1. Ta2VFe3 [P63/mmc]: PBEsol (remark: without LO-TO splitting) top optical phonon 337 cm⁻¹
2. (11-20) BaSrAg2Zn2 surface [P-3m1], 6.9 Å film: PBEsol surface energy 0.75 J/m²